{"compound": "ZrHfO₄", "space_group": "#7", "system": "gallium-aluminum pair (Ga_Hf–Al_Hf), polar orthorhombic phase, Hf and Zr in alternate (001) planes, charge -1, spin 1/2, about C1 symmetry, nucleus: Hf with 7 O at 2.05 to 2.30 Å, 3.59 Å from the atom with the most spin", "method": "DD-PBE0 on HSE06 geometries", "remark": "this charge is never the stable one", "N↑ − N↓ in the atom's Voronoi cell [electrons]": 0.001}
{"compound": "monoclinic HfO2", "space_group": "P21/c", "system": "La on Hf's site next to Zr on Hf's site, charge +1, spin 1, about C1 symmetry, nucleus: Hf with 7 O at 2.02 to 2.45 Å, 5.06 Å from the atom with the most spin", "method": "PBEsol on HSE06 geometries", "N↑ − N↓ in the atom's Voronoi cell [electrons]": -0.009}
{"compound": "diamond cubic Si", "space_group": "Fd-3m", "system": "Se on Si's site next to Sn on Si's site, charge +1, spin 1/2, about C3v symmetry, nucleus: Sn with 3 Si at 2.52 Å and 1 Se at 2.71 Å, part of the defect, 4.15 Å from the atom with the most spin", "method": "r2SCAN on HSE06 geometries", "remark": "probably depends on the cell's size", "N↑ − N↓ in the atom's Voronoi cell [electrons]": 0.055}
{"compound": "monoclinic ZrO2", "space_group": "P21/c", "system": "Te on O's site, charge -1, spin 1/2, on the O site with 3 Zr at a mean 2.09 Å, about C1 symmetry, nucleus: Zr with 6 O at 2.11 to 2.26 Å and 1 Te at 2.60 Å, with the most spin", "method": "HSE06", "N↑ − N↓ in the atom's Voronoi cell [electrons]": 0.404, "s-orbital spin population in the atom's PAW sphere [electrons]": 0.030, "atomic d spin population ρd (PAW sphere) [electrons]": 0.296}
{"compound": "rutile SnO₂", "system": "iridium on the tin site, charge +2, spin 1/2, about D2h symmetry, nucleus: Sn with 6 O at 2.05 to 2.08 Å, 5.87 Å from the atom with the most spin, mean of 4 alike", "method": "DD-PBE0 on HSE06 geometries", "N↑ − N↓ in the atom's Voronoi cell [electrons]": 0.000}
{"compound": "Ge-I", "system": "silicon-nitrogen pair (Si_Ge–N_Ge), at the measured lattice, charge 0, spin 1/2, about Cs symmetry, nucleus: Ge with 4 Ge at 2.45 Å, 4.0 Å from the atom with the most spin, mean of 2 alike", "method": "DD-PBE0 on HSE06 geometries", "N↑ − N↓ in the atom's Voronoi cell [electrons]": 0.035}
{"compound": "alpha-quartz SiO₂", "system": "sulfur-carbon pair (S_O–C_O), charge +1, spin 1/2, about C1 symmetry, nucleus: Si with 3 O at 1.61 Å and 1 C at 1.86 Å, 1.86 Å from the atom with the most spin", "method": "HSE06", "N↑ − N↓ in the atom's Voronoi cell [electrons]": 0.005, "s-orbital spin population in the atom's PAW sphere [electrons]": -0.004, "spin-up minus spin-down p occupation in the atom's PAW sphere [electrons]": -0.006, "atomic d spin population ρd (PAW sphere) [electrons]": 0.004}
{"compound": "alpha-Al₂O₃", "space_group": "#167", "system": "yttrium-carbon pair (Y_Al–C_O), charge +3, spin 1/2, about C1 symmetry, nucleus: Y with 9 O at 2.01 to 3.01 Å and 1 C at 2.31 Å, part of the defect, 2.31 Å from the atom with the most spin", "method": "r2SCAN on HSE06 geometries", "N↑ − N↓ in the atom's Voronoi cell [electrons]": 0.037}